DFT results

Tm3Os [Pnma], 189Os Mössbauer spectrum by r²SCAN -> Os quadrupole interaction eQV_zz 9.57 mm/s, Os-site Vzz 13.4 ×10²¹ V/m², EFG asymmetry parameter η at the Os site 0.21
Li4CuOsO6 [C2], 189Os Mössbauer spectrum by r²SCAN -> Os quadrupole interaction eQV_zz -5.81 mm/s, Os-site Vzz -8.15 ×10²¹ V/m², EFG asymmetry parameter η at the Os site 0.12
orthorhombic Dy3Os [Pnma, no. 62], osmium-189 Mössbauer spectra by r²SCAN -> Os quadrupole interaction eQV_zz 10.00 mm/s, Os-site Vzz 14.0 ×10²¹ V/m², EFG asymmetry parameter η at the Os site 0.08
tetragonal Rb5RuO4 [P4/nmm, no. 129], ruthenium-99 Mössbauer spectra by r2SCAN+rVV10 -> Ru quadrupole interaction eQV_zz 0.36 mm/s, Ru-site Vzz 4.64 ×10²¹ V/m², EFG asymmetry parameter η at the Ru site 0.00